Relaxed structures from a DFT study of interstitial H in amorphous In-W-Zn oxide (In:W:Zn = 3:1:2)

They can include metastable forms and reference structures, such as a clean host or a free molecule. Learned potentials proposed many of the starting structures, and made any amorphous part.

A periodic cell (In30O95W10Zn20), relaxed in r2SCAN:
155
Lattice="12.5461 0 0 0 12.5461 0 0 0 12.5461" pbc="T T T"
O 11.281 1.507 0.11
O 6.641 3.614 0.29
O 12.429 4.416 0.317
O 4.301 0.655 0.433
O 7.558 10.921 0.503
O 1.552 1.823 0.608
O 9.625 8.588 0.554
W 5.368 2.065 0.825
Zn 6.42 5.425 0.94
O 11.418 10.675 0.866
In 1.862 8.774 0.98
O 1.594 11.015 1.03
O 4.742 6.311 1.224
O 7.248 8.306 1.174
O 4.98 10.506 1.172
O 9.548 0.002 1.392
O 1.032 6.761 1.42
O 9.38 2.764 1.48
O 4.313 3.31 1.548
In 5.065 8.359 1.655
W 10.473 1.366 2.036
Zn 3.447 5.034 1.967
O 12.253 0.281 2.209
O 7.856 5.691 2.24
In 8.991 7.465 2.178
In 6.314 11.834 2.189
W 1.098 2.21 2.287
Zn 9.466 4.489 2.258
O 6.056 1.424 2.43
O 0.082 9.014 2.397
In 3.168 11.132 2.378
O 1.811 3.819 2.55
W 12.342 10.907 2.494
O 11.928 2.734 2.627
O 3.178 8.946 2.637
O 10.56 6.185 2.742
Zn 12.321 7.187 2.997
O 2.045 1.138 3.355
O 4.589 11.953 3.461
O 5.71 7.729 3.578
O 1.317 11.046 3.673
O 10.079 1.253 3.785
O 3.235 5.828 3.801
O 11.139 10.963 3.78
O 8.936 8.645 3.864
O 7.199 11.019 3.881
O 5.759 4.113 4.122
O 9.098 4.116 4.17
Zn 1.591 4.89 4.282
Zn 6.559 9.262 4.299
Zn 5.724 2.167 4.377
In 7.357 5.306 4.431
O 0.045 6.028 4.547
In 3.695 7.84 4.478
In 10.557 5.596 4.896
O 7.405 1.452 4.976
Zn 4.51 5.125 5.137
O 1.825 8.306 5.282
O 1.581 3.212 5.361
O 4.713 9.549 5.398
In 2.136 1.088 5.513
O 4.307 1.245 5.473
In 9.132 2.453 5.474
O 8.718 6.512 5.519
In 4.643 11.649 5.473
In 7.934 12.078 5.532
O 10.925 7.844 5.622
O 0.041 0.931 5.732
W 9.267 8.615 5.653
In 1.407 10.202 5.712
In 11.165 11.964 5.72
O 9.432 10.41 5.9
Zn 12.293 2.787 5.995
O 7.398 8.672 6.066
O 10.747 3.876 6.202
Zn 0.729 7.058 6.206
O 4.554 6.832 6.314
O 9.604 0.547 6.446
O 1.987 5.522 6.362
O 2.71 11.679 6.354
O 4.092 3.901 6.622
O 7.129 4.729 6.736
O 12.195 10.482 6.664
O 6.281 11.629 6.748
In 5.569 8.712 7.137
W 2.356 3.964 7.172
Zn 4.452 1.663 7.391
Zn 7.979 6.496 7.516
O 2.483 2.015 7.55
O 6.224 2.279 7.562
O 8.784 2.701 7.728
O 9.418 8.038 7.7
O 0.449 3.602 7.786
O 0.526 7.017 8.118
W 7.094 3.634 8.251
In 10.417 3.889 8.342
In 4.422 6.054 8.261
Zn 11.205 7.408 8.344
O 4.707 10.207 8.339
O 6.3 7.227 8.406
O 1.58 9.715 8.613
O 0.995 12.371 8.639
O 4.548 0.218 8.733
O 7.489 0.158 8.743
In 9.502 0.778 8.712
In 2.868 11.367 8.658
O 10.229 11.363 8.703
O 2.695 4.627 8.85
O 7.242 10.01 8.81
In 12.242 10.755 8.834
W 6.178 11.498 8.753
O 8.565 5.169 8.879
O 5.598 4.535 8.983
In 0.749 1.794 9.072
O 11.114 2.049 9.152
Zn 0.542 5.069 9.215
In 9.259 9.563 9.206
O 11.148 5.598 9.255
In 1.605 8.016 9.714
O 11.275 8.897 9.709
O 3.568 7.22 9.766
O 7.39 3.041 10.04
Zn 6.674 7.36 10.266
O 0.623 3.391 10.494
O 5.87 11.641 10.627
O 2.225 1.23 10.666
In 9.589 5.921 10.662
O 1.107 6.16 10.736
O 8.574 7.778 10.749
Zn 4.194 0.663 10.772
O 3.199 11.251 10.847
O 9.088 0.703 10.937
Zn 5.817 4.025 10.922
O 12.251 11.339 10.998
O 6.435 9.081 11.347
O 9.318 10.315 11.286
O 4.512 2.647 11.391
O 5.983 5.953 11.407
Zn 11.545 3.055 11.548
O 9.829 4.042 11.485
Zn 7.489 12.268 11.469
In 2.428 3.148 11.609
In 3.953 6.508 11.735
Zn 4.614 10.236 11.735
In 1.508 12.109 11.737
O 0.809 8.484 11.76
In 8.394 2.604 11.918
In 11.349 9.106 11.857
In 10.58 12.176 11.954
O 11.289 6.718 12.063
W 7.973 9.314 12.312
W 0.393 6.017 12.41
O 3.699 8.497 12.419
O 6.896 1.204 12.498
O 2.563 5.071 12.51

A periodic cell (HIn30O95W10Zn20, charge +1), relaxed in r2SCAN:
156
Lattice="12.5461 0 0 0 12.5461 0 0 0 12.5461" pbc="T T T"
O 11.134 1.518 0.183
O 6.607 3.579 0.274
O 4.198 0.651 0.382
O 1.51 1.821 0.473
O 11.505 10.671 0.549
O 12.459 4.307 0.559
O 9.602 8.536 0.552
O 7.503 10.874 0.561
W 5.307 2.026 0.775
In 1.876 8.769 0.801
Zn 6.414 5.411 0.921
O 1.611 11.009 0.967
O 7.22 8.222 1.134
O 4.931 10.472 1.134
O 4.68 6.254 1.177
O 1.132 6.74 1.323
O 9.491 12.434 1.426
O 4.284 3.278 1.533
O 9.273 2.634 1.646
In 5.043 8.314 1.588
W 10.414 1.243 2.03
O 12.185 0.142 2.076
Zn 3.558 4.993 2.114
O 0.003 8.928 2.102
W 1.106 2.315 2.162
Zn 9.461 4.447 2.214
O 7.84 5.63 2.246
In 8.96 7.409 2.175
In 6.244 11.803 2.182
W 12.331 10.836 2.331
O 6.026 1.387 2.374
In 3.136 11.017 2.359
O 1.826 3.893 2.536
O 3.122 8.857 2.542
O 11.943 2.617 2.639
O 10.569 6.154 2.712
Zn 12.342 7.158 2.914
O 1.962 1.177 3.226
O 4.471 11.995 3.399
O 5.669 7.718 3.515
O 11.115 10.791 3.603
O 1.242 10.933 3.57
O 8.815 8.63 3.827
O 10.245 1.021 3.867
O 3.24 5.792 3.9
O 7.042 11.038 3.937
O 5.751 4.112 4.141
O 9.15 4.082 4.163
Zn 5.812 2.162 4.286
Zn 6.582 9.196 4.268
Zn 1.608 4.859 4.393
In 3.693 7.838 4.444
In 7.397 5.248 4.454
O 0.097 6.06 4.515
O 7.483 1.437 4.897
In 10.61 5.582 4.854
Zn 4.528 5.099 5.22
In 2.271 1.128 5.34
O 1.842 8.317 5.29
O 4.414 1.244 5.385
In 9.222 2.404 5.427
O 1.657 3.205 5.414
O 4.718 9.533 5.357
In 4.696 11.613 5.386
In 11.134 12.021 5.431
O 8.773 6.484 5.499
O 10.915 7.899 5.504
In 7.935 12.074 5.536
W 9.261 8.62 5.605
In 1.362 10.214 5.671
O 0.179 0.838 5.782
O 9.413 10.426 5.801
Zn 12.389 2.706 6.055
O 7.395 8.624 6.069
O 10.867 3.85 6.151
Zn 0.811 7.021 6.217
O 4.536 6.874 6.29
O 2.732 11.681 6.262
O 9.642 0.52 6.466
O 12.142 10.609 6.574
O 7.088 4.801 6.744
O 1.85 5.39 6.659
O 6.272 11.636 6.744
O 4.105 4.101 6.843
In 5.546 8.69 7.108
H 0.691 0.227 7.274
Zn 4.564 1.604 7.303
O 2.627 1.934 7.402
W 2.351 3.8 7.379
O 6.263 2.316 7.532
Zn 7.993 6.541 7.493
O 8.794 2.749 7.612
O 9.454 8.065 7.663
O 0.433 3.372 7.929
O 0.492 7.128 8.106
W 7.134 3.665 8.234
In 4.474 5.992 8.187
O 0.872 12.543 8.228
In 10.428 3.921 8.252
O 4.69 10.189 8.325
O 6.303 7.225 8.397
Zn 11.192 7.437 8.365
O 1.525 9.855 8.601
In 2.885 11.417 8.582
O 4.554 0.21 8.688
In 9.422 0.786 8.686
W 6.177 11.455 8.733
O 7.441 0.167 8.752
O 8.598 5.173 8.845
O 7.252 9.992 8.768
In 12.181 10.8 8.77
O 10.19 11.382 8.815
O 5.656 4.541 9.031
O 2.637 4.262 9.138
In 9.244 9.533 9.238
O 10.893 2.125 9.267
Zn 0.513 5.029 9.277
O 11.153 5.593 9.254
In 0.39 1.681 9.418
O 3.514 7.106 9.666
In 1.605 8.067 9.662
O 11.267 8.96 9.747
O 7.484 3.039 10.007
Zn 6.703 7.329 10.252
O 2.224 1.286 10.456
O 5.857 11.593 10.606
Zn 4.232 0.685 10.676
O 0.431 3.446 10.656
In 9.583 5.863 10.672
O 1.082 6.215 10.718
O 8.62 7.737 10.712
O 12.396 12.167 10.668
O 3.178 11.346 10.787
Zn 5.874 4.005 10.924
O 9.051 0.676 10.966
O 4.538 2.617 11.337
In 2.474 3.197 11.32
O 6.465 9.062 11.306
O 9.23 10.323 11.287
O 5.997 5.95 11.418
Zn 7.484 12.196 11.485
O 0.861 8.773 11.561
In 3.946 6.464 11.66
Zn 4.577 10.267 11.683
Zn 11.421 3.157 11.781
O 9.713 4.14 11.804
In 10.628 12.162 11.825
In 1.61 12.296 11.838
In 8.356 2.546 11.938
In 11.342 8.851 11.91
O 11.426 6.619 12.112
O 3.736 8.473 12.302
W 7.951 9.304 12.322
O 6.821 1.157 12.447
O 2.513 5.014 12.387
W 0.523 5.813 12.437

A periodic cell (HIn30O95W10Zn20, charge +1), relaxed in HSE06:
156
Lattice="12.5461 0 0 0 12.5461 0 0 0 12.5461" pbc="T T T"
O 11.168 1.497 0.195
O 6.627 3.587 0.249
O 4.223 0.675 0.416
O 12.454 4.486 0.425
O 1.558 1.853 0.497
O 11.54 10.651 0.512
O 9.582 8.566 0.579
O 7.51 10.877 0.602
W 5.331 2.039 0.768
Zn 6.422 5.42 0.899
In 1.898 8.736 0.872
O 1.632 10.972 0.935
O 7.212 8.219 1.133
O 4.675 6.249 1.19
O 4.956 10.476 1.157
O 1.113 6.744 1.328
O 9.512 12.448 1.447
O 9.327 2.641 1.632
O 4.335 3.292 1.552
In 5.055 8.311 1.6
W 10.446 1.248 2.02
O 12.196 0.118 2.054
O 12.541 8.94 2.126
W 1.166 2.345 2.17
Zn 9.429 4.448 2.231
In 8.944 7.417 2.185
In 6.242 11.809 2.213
Zn 3.689 4.989 2.257
O 7.828 5.643 2.258
W 12.347 10.83 2.325
In 3.162 11.021 2.325
O 6.059 1.384 2.35
O 1.863 3.928 2.519
O 11.997 2.633 2.564
O 3.152 8.877 2.561
O 10.541 6.157 2.723
Zn 12.329 7.104 2.867
O 1.974 1.213 3.26
O 4.468 11.981 3.407
O 5.659 7.725 3.517
O 1.264 10.945 3.525
O 11.151 10.806 3.603
O 8.783 8.615 3.839
O 10.306 1.065 3.855
O 7.056 11.035 3.934
O 3.246 5.801 3.981
O 5.748 4.132 4.168
O 9.136 4.081 4.173
Zn 5.819 2.162 4.286
Zn 6.595 9.192 4.28
Zn 1.601 4.852 4.388
In 7.405 5.248 4.461
O 0.085 6.041 4.51
In 3.723 7.857 4.462
O 7.494 1.417 4.874
In 10.603 5.574 4.855
O 1.874 8.341 5.246
Zn 4.556 5.125 5.283
In 2.276 1.152 5.37
O 4.41 1.233 5.377
In 9.224 2.382 5.393
O 4.747 9.544 5.366
In 4.682 11.611 5.393
In 11.154 12.022 5.437
O 1.664 3.247 5.458
O 8.779 6.471 5.5
O 10.885 7.897 5.479
In 7.924 12.061 5.531
W 9.254 8.615 5.607
In 1.372 10.226 5.594
O 0.197 0.83 5.779
O 9.417 10.409 5.782
Zn 12.4 2.694 6.087
O 10.862 3.828 6.132
O 7.396 8.604 6.078
Zn 0.819 7.032 6.156
O 4.532 6.92 6.327
O 2.73 11.66 6.267
O 9.636 0.498 6.434
O 12.189 10.612 6.553
O 6.265 11.651 6.74
O 7.041 4.851 6.751
O 4.045 4.196 6.894
O 1.704 5.39 6.88
In 5.562 8.712 7.114
H 0.719 0.188 7.284
Zn 4.557 1.557 7.305
O 2.647 1.937 7.39
W 2.332 3.797 7.447
O 6.202 2.381 7.504
O 8.725 2.758 7.541
Zn 7.977 6.563 7.502
O 9.435 8.089 7.66
O 0.426 7.569 7.921
O 0.446 3.254 7.959
W 7.107 3.685 8.21
In 10.342 3.896 8.201
In 4.495 6.034 8.208
O 0.89 12.494 8.228
Zn 11.175 7.453 8.327
O 4.713 10.201 8.328
O 6.298 7.264 8.424
In 2.907 11.402 8.624
O 4.562 0.197 8.707
O 7.44 0.184 8.722
In 9.423 0.731 8.65
In 12.191 10.74 8.741
W 6.192 11.463 8.737
O 8.585 5.168 8.838
O 7.277 10.025 8.757
O 10.214 11.345 8.79
O 1.542 9.918 8.917
O 5.658 4.574 9.036
O 10.866 2.086 9.133
O 11.145 5.576 9.111
O 2.637 4.122 9.206
Zn 0.374 4.732 9.348
In 9.248 9.521 9.268
In 0.34 1.566 9.45
In 1.563 7.976 9.606
O 3.475 7.074 9.676
O 11.26 8.974 9.814
O 7.452 3.033 9.958
Zn 6.735 7.326 10.277
O 2.229 1.269 10.476
O 0.917 6.131 10.517
In 9.645 5.878 10.632
O 5.907 11.589 10.59
Zn 4.225 0.711 10.684
O 0.382 3.267 10.69
O 8.643 7.731 10.704
O 12.404 12.189 10.683
O 3.235 11.381 10.838
Zn 5.856 4.011 10.913
O 9.083 0.675 10.961
In 2.449 3.205 11.305
O 6.489 9.075 11.324
O 9.187 10.348 11.293
O 4.515 2.64 11.373
O 5.975 5.962 11.424
Zn 7.517 12.197 11.499
O 9.701 4.117 11.71
In 3.954 6.496 11.675
O 0.846 8.315 11.706
Zn 4.598 10.274 11.711
In 10.647 12.165 11.837
In 1.629 12.293 11.832
In 8.342 2.554 11.862
Zn 11.405 3.178 11.87
In 11.33 8.828 11.935
O 11.321 6.635 12.024
O 2.438 5.117 12.225
W 0.52 5.98 12.322
O 3.753 8.483 12.34
W 7.95 9.329 12.35
O 6.817 1.185 12.402

A periodic cell (In30O95W10Zn20), relaxed in HSE06:
155
Lattice="12.5461 0 0 0 12.5461 0 0 0 12.5461" pbc="T T T"
O 11.301 1.494 0.105
O 6.647 3.612 0.282
O 12.425 4.44 0.311
O 4.326 0.669 0.407
O 7.558 10.902 0.512
O 1.574 1.882 0.648
O 9.616 8.583 0.559
W 5.38 2.069 0.808
Zn 6.414 5.416 0.95
O 11.417 10.668 0.862
In 1.845 8.772 0.977
O 1.595 11.011 1.013
O 4.739 6.313 1.224
O 7.244 8.295 1.164
O 4.975 10.499 1.177
O 9.559 0.014 1.383
O 1.01 6.772 1.408
O 9.409 2.766 1.453
O 4.336 3.306 1.543
In 5.047 8.357 1.651
W 10.487 1.367 2.018
Zn 3.458 5.036 1.985
O 12.249 0.274 2.196
In 8.977 7.466 2.184
In 6.285 11.821 2.205
W 1.111 2.243 2.31
Zn 9.465 4.485 2.259
O 7.857 5.691 2.256
O 6.055 1.402 2.401
O 0.081 9.03 2.398
In 3.159 11.101 2.371
W 12.338 10.914 2.478
O 11.938 2.734 2.611
O 1.818 3.841 2.582
O 3.157 8.941 2.626
O 10.546 6.197 2.754
Zn 12.301 7.191 2.99
O 2.024 1.162 3.379
O 4.56 11.927 3.463
O 5.674 7.774 3.562
O 1.315 11.049 3.646
O 10.086 1.274 3.753
O 3.241 5.848 3.821
O 11.158 10.971 3.772
O 8.907 8.632 3.871
O 7.183 11.034 3.886
O 5.776 4.128 4.145
O 9.127 4.103 4.174
Zn 1.594 4.912 4.314
Zn 6.561 9.266 4.317
Zn 5.73 2.172 4.378
In 7.396 5.267 4.446
In 3.7 7.857 4.481
O 0.036 6.05 4.561
In 10.566 5.59 4.897
O 7.418 1.461 4.972
Zn 4.519 5.145 5.15
O 1.856 8.336 5.314
O 1.58 3.211 5.378
O 4.721 9.552 5.414
In 2.139 1.095 5.525
O 4.305 1.23 5.47
In 9.147 2.44 5.47
O 8.736 6.498 5.513
In 4.636 11.643 5.474
In 7.92 12.087 5.528
O 10.906 7.87 5.619
O 0.048 0.915 5.748
W 9.257 8.61 5.65
In 1.397 10.229 5.664
In 11.167 11.957 5.72
O 9.42 10.396 5.883
Zn 12.303 2.774 6.028
O 7.395 8.644 6.075
O 10.75 3.867 6.204
Zn 0.759 7.075 6.216
O 4.545 6.842 6.341
O 2.704 11.674 6.347
O 9.601 0.531 6.421
O 1.98 5.51 6.379
O 4.08 3.884 6.603
O 7.151 4.724 6.735
O 12.219 10.503 6.662
O 6.274 11.653 6.744
In 5.569 8.707 7.139
W 2.368 3.958 7.173
Zn 4.459 1.646 7.387
Zn 7.976 6.506 7.521
O 2.487 2.016 7.56
O 6.221 2.3 7.577
O 8.78 2.691 7.721
O 9.412 8.05 7.699
O 0.473 3.592 7.799
O 0.519 7.031 8.124
W 7.101 3.643 8.246
In 10.406 3.876 8.332
In 4.425 6.068 8.282
O 4.724 10.211 8.328
O 6.294 7.239 8.416
Zn 11.199 7.414 8.358
O 7.494 0.149 8.733
O 4.548 0.206 8.74
In 9.506 0.77 8.704
O 1.57 9.723 8.678
In 2.878 11.347 8.651
O 10.24 11.365 8.69
W 6.186 11.502 8.749
O 1.016 12.364 8.689
O 2.715 4.628 8.831
O 7.252 10.028 8.795
In 12.246 10.759 8.833
O 8.566 5.161 8.869
O 5.615 4.55 8.961
In 0.758 1.79 9.083
O 11.121 2.036 9.097
Zn 0.532 5.06 9.209
O 11.134 5.582 9.232
In 9.26 9.579 9.198
In 1.6 8.001 9.716
O 11.253 8.908 9.714
O 3.55 7.209 9.781
O 7.396 3.057 10.029
Zn 6.683 7.342 10.28
O 0.629 3.377 10.499
In 9.594 5.905 10.648
O 5.891 11.629 10.607
O 2.203 1.22 10.712
O 1.089 6.157 10.729
Zn 4.173 0.67 10.77
O 8.575 7.74 10.771
O 3.212 11.244 10.835
O 9.105 0.698 10.932
Zn 5.814 4.022 10.908
O 12.232 11.326 10.998
O 6.454 9.079 11.346
O 9.302 10.299 11.282
O 4.493 2.668 11.394
O 5.945 5.946 11.402
O 9.827 4.031 11.458
Zn 7.499 12.265 11.478
Zn 11.552 3.061 11.568
In 2.42 3.151 11.625
In 3.94 6.508 11.747
Zn 4.617 10.23 11.736
In 1.503 12.053 11.693
O 0.788 8.468 11.766
In 8.394 2.606 11.896
In 11.332 9.097 11.853
In 10.585 12.179 11.956
O 11.287 6.711 12.053
W 7.971 9.307 12.319
W 0.387 6.028 12.4
O 3.685 8.491 12.428
O 6.897 1.227 12.463
O 2.547 5.084 12.5

A periodic cell (HIn30O95W10Zn20, charge -1), relaxed in r2SCAN:
156
Lattice="12.5461 0 0 0 12.5461 0 0 0 12.5461" pbc="T T T"
O 11.37 1.419 0.108
O 6.698 3.581 0.207
O 4.454 0.597 0.332
O 12.359 4.299 0.313
O 8.765 5.665 0.251
O 9.606 8.682 0.476
O 7.498 10.918 0.497
O 1.631 1.721 0.588
W 5.495 2.031 0.746
Zn 6.776 5.529 0.659
O 11.484 10.642 0.742
In 1.863 8.711 0.939
O 1.632 10.972 1.036
O 7.23 8.285 1.097
O 4.942 6.165 1.175
O 4.932 10.408 1.178
O 9.431 2.756 1.323
O 9.571 12.521 1.317
O 1.092 6.686 1.368
O 4.405 3.231 1.526
In 5.072 8.244 1.655
In 8.989 7.299 1.941
W 10.479 1.352 1.961
Zn 9.248 4.537 2.038
In 6.272 11.775 2.123
O 12.243 0.189 2.187
W 1.149 2.157 2.269
O 0.058 8.937 2.257
O 6.147 1.38 2.367
W 12.348 10.857 2.442
In 3.162 10.992 2.433
O 1.88 3.727 2.549
Zn 4.399 4.882 2.522
O 7.671 5.741 2.523
O 11.97 2.65 2.582
O 3.147 8.842 2.635
O 10.567 6.145 2.7
Zn 12.281 7.141 2.918
O 2.011 1.063 3.381
O 4.561 11.982 3.405
O 5.642 7.708 3.594
O 10.056 1.227 3.704
O 1.278 10.929 3.661
O 11.118 10.874 3.703
O 8.946 8.491 3.756
O 7.159 10.983 3.831
O 3.354 5.773 3.91
O 9.119 4.034 4.087
O 5.657 4.121 4.084
Zn 1.655 4.863 4.193
Zn 5.711 2.126 4.309
Zn 6.575 9.21 4.253
In 7.396 5.24 4.507
O 0.068 5.966 4.47
In 3.675 7.829 4.511
In 10.574 5.491 4.782
O 7.399 1.458 4.948
Zn 4.608 5.168 5.348
O 1.8 8.272 5.287
O 4.288 1.247 5.427
In 9.152 2.433 5.448
O 1.522 3.212 5.374
O 4.706 9.55 5.388
In 4.642 11.652 5.418
In 2.097 1.079 5.526
O 10.998 7.899 5.519
W 9.307 8.556 5.523
In 7.928 12.056 5.454
O 8.832 6.454 5.579
In 11.144 11.916 5.63
O 12.537 0.925 5.721
In 1.409 10.153 5.789
O 9.399 10.378 5.763
O 7.415 8.585 5.984
Zn 12.234 2.777 6.053
Zn 0.621 7.035 6.137
O 10.702 3.894 6.276
O 1.965 5.532 6.331
O 2.715 11.669 6.298
O 9.599 0.528 6.378
O 4.527 6.86 6.388
O 4.051 3.838 6.636
O 12.158 10.472 6.636
O 7.111 4.713 6.66
O 6.278 11.645 6.687
W 2.312 3.988 7.145
In 5.633 8.737 7.109
Zn 4.461 1.669 7.339
O 2.495 2.009 7.537
O 6.258 2.254 7.486
Zn 8.021 6.554 7.513
O 9.454 8.078 7.647
O 8.805 2.694 7.772
O 0.426 3.547 7.826
O 0.469 6.996 8.066
W 7.037 3.642 8.217
O 4.729 10.201 8.314
In 4.39 6.129 8.352
O 6.301 7.231 8.386
Zn 11.172 7.443 8.367
In 10.213 4.039 8.483
O 1.588 9.685 8.48
O 1.053 12.335 8.487
In 9.562 0.756 8.631
In 2.911 11.316 8.634
O 10.241 11.336 8.624
O 7.553 0.139 8.658
O 4.567 0.206 8.669
O 7.234 9.999 8.71
W 6.208 11.517 8.695
H 11.201 1.722 8.818
O 2.642 4.664 8.819
In 12.255 10.762 8.803
O 5.515 4.488 8.883
O 8.426 5.214 8.909
In 0.926 1.716 9.039
Zn 0.46 5.064 9.181
In 9.251 9.564 9.187
O 11.058 5.709 9.338
In 1.565 8.017 9.672
O 11.288 8.946 9.746
O 3.514 7.23 9.842
O 7.311 3.017 9.98
Zn 6.706 7.397 10.234
O 0.634 3.253 10.452
O 2.333 1.135 10.624
O 5.937 11.699 10.555
O 0.974 6.19 10.669
O 8.572 7.927 10.683
Zn 4.301 0.574 10.764
O 9.207 0.75 10.821
O 10.006 3.693 10.791
O 3.241 11.155 10.822
Zn 5.798 4.02 10.877
In 9.572 5.899 10.916
O 12.321 11.548 10.86
O 5.924 5.941 11.239
O 9.153 10.485 11.204
O 6.364 9.104 11.311
O 4.548 2.626 11.357
Zn 7.624 12.23 11.39
Zn 11.623 2.943 11.573
In 2.475 3.029 11.597
O 0.921 8.7 11.639
Zn 4.599 10.114 11.736
In 8.46 2.622 11.778
In 3.94 6.39 11.794
In 1.574 12.046 11.757
In 11.412 8.965 11.889
In 10.614 12.122 11.896
O 11.433 6.738 12.153
O 2.432 4.995 12.31
W 7.939 9.333 12.254
O 7.015 1.187 12.408
W 0.494 5.846 12.409
O 3.717 8.364 12.468

A periodic cell (HIn30O95W10Zn20, charge -1), relaxed in HSE06:
156
Lattice="12.5461 0 0 0 12.5461 0 0 0 12.5461" pbc="T T T"
O 11.386 1.391 0.086
O 6.706 3.57 0.198
O 8.761 5.674 0.244
O 4.466 0.611 0.336
O 12.352 4.33 0.276
O 9.602 8.67 0.473
O 7.506 10.897 0.497
O 1.638 1.84 0.644
W 5.502 2.034 0.742
Zn 6.777 5.521 0.655
O 11.463 10.624 0.762
In 1.849 8.689 0.969
O 1.626 10.961 1.005
O 7.234 8.285 1.093
O 4.95 6.17 1.182
O 4.942 10.401 1.172
O 9.466 2.753 1.291
O 9.563 12.538 1.306
O 1.056 6.685 1.358
O 4.441 3.228 1.549
In 5.07 8.243 1.659
W 10.492 1.345 1.939
In 8.984 7.297 1.946
Zn 9.253 4.534 2.014
In 6.272 11.761 2.128
O 12.212 0.172 2.173
O 6.156 1.357 2.342
W 1.174 2.258 2.304
O 0.07 8.951 2.283
W 12.346 10.867 2.427
In 3.173 10.989 2.381
Zn 4.416 4.898 2.547
O 7.685 5.74 2.53
O 11.981 2.664 2.562
O 1.894 3.817 2.594
O 3.147 8.854 2.636
O 10.554 6.137 2.703
Zn 12.251 7.143 2.912
O 1.991 1.124 3.395
O 4.552 11.949 3.396
O 5.631 7.734 3.586
O 1.304 10.959 3.613
O 10.065 1.253 3.666
O 11.164 10.872 3.722
O 8.965 8.478 3.768
O 7.163 10.984 3.825
O 3.373 5.806 3.938
O 9.122 4.016 4.089
O 5.683 4.142 4.103
Zn 1.658 4.926 4.245
Zn 5.721 2.134 4.31
Zn 6.595 9.206 4.269
In 7.432 5.232 4.506
O 0.039 5.999 4.495
In 3.687 7.852 4.518
In 10.582 5.439 4.772
O 7.406 1.449 4.941
O 1.832 8.304 5.32
O 4.285 1.227 5.412
In 9.149 2.419 5.442
O 1.512 3.212 5.388
Zn 4.631 5.196 5.365
O 4.725 9.552 5.393
In 4.629 11.641 5.406
In 7.915 12.051 5.446
In 2.103 1.088 5.524
W 9.322 8.55 5.527
O 8.887 6.447 5.565
O 11.016 7.981 5.553
O 0.006 0.892 5.746
In 1.391 10.198 5.666
In 11.139 11.902 5.653
O 9.384 10.369 5.757
O 7.424 8.553 5.989
Zn 12.241 2.742 6.094
Zn 0.619 7.086 6.152
O 10.704 3.856 6.274
O 1.937 5.533 6.34
O 2.704 11.66 6.29
O 9.593 0.515 6.357
O 4.518 6.88 6.419
O 4.031 3.837 6.599
O 12.21 10.5 6.638
O 7.099 4.76 6.66
O 6.264 11.657 6.674
W 2.318 3.993 7.126
In 5.644 8.73 7.102
Zn 4.469 1.636 7.325
O 2.521 2.009 7.534
O 6.231 2.305 7.474
Zn 8.023 6.566 7.517
O 8.756 2.705 7.726
O 9.444 8.083 7.652
O 0.46 3.514 7.841
O 0.454 7 8.08
W 7.029 3.671 8.201
O 4.748 10.194 8.296
In 4.394 6.152 8.373
O 6.296 7.25 8.4
Zn 11.153 7.425 8.395
In 10.185 3.982 8.503
O 7.533 0.149 8.628
In 9.536 0.748 8.616
O 1.568 9.684 8.583
In 2.919 11.271 8.611
O 10.252 11.342 8.613
O 1.07 12.329 8.593
O 4.553 0.181 8.663
O 7.247 10.031 8.705
W 6.205 11.522 8.681
H 11.073 1.846 8.783
O 2.655 4.666 8.784
In 12.256 10.749 8.799
O 5.515 4.511 8.873
O 8.421 5.202 8.899
In 1.04 1.723 9.063
Zn 0.442 5.06 9.143
In 9.251 9.572 9.185
O 11.032 5.664 9.317
In 1.558 7.987 9.691
O 11.261 8.941 9.749
O 3.498 7.214 9.863
O 7.312 3.031 9.951
Zn 6.71 7.382 10.248
O 0.66 3.219 10.46
O 5.945 11.706 10.527
O 0.948 6.161 10.647
O 2.335 1.106 10.712
O 8.572 7.92 10.692
Zn 4.293 0.551 10.782
O 9.207 0.733 10.809
O 9.993 3.685 10.803
O 3.259 11.118 10.801
Zn 5.8 4.011 10.863
In 9.579 5.887 10.921
O 12.284 11.432 10.888
O 5.898 5.933 11.241
O 9.15 10.472 11.206
O 6.378 9.1 11.316
O 4.532 2.645 11.379
Zn 7.62 12.218 11.397
Zn 11.627 2.93 11.564
In 2.476 3.042 11.632
O 0.901 8.616 11.678
Zn 4.599 10.078 11.735
In 1.562 11.94 11.68
In 8.451 2.607 11.755
In 3.937 6.391 11.815
In 11.404 8.975 11.877
In 10.605 12.114 11.896
O 11.413 6.737 12.122
O 2.418 5.025 12.297
W 7.944 9.32 12.256
O 7.006 1.196 12.382
W 0.474 5.869 12.386
O 3.704 8.352 12.493
